First-principles data

1. Fe₂Ni (P3̄m1, No. 164), (101̄1) slab, 4.0 Å thick film: PBE theoretical band gap 0.0 eV
2. Hf4C3N (Pm-3m), B substituting for C, 1 in 12: r²SCAN (remark: doubtful: the k-mesh, or the interpolation on it, may be too coarse) density of states within about 0.4 eV of the Fermi level 0.177 states/eV per atom
3. Y3InP3N (P4/mmm): PBEsol formation energy -1.0 eV/atom
4. Nb₂AsP (Imm2, No. 44), (010) slab, 3.4 Å thick film: PBEsol ionization energy 4.9 eV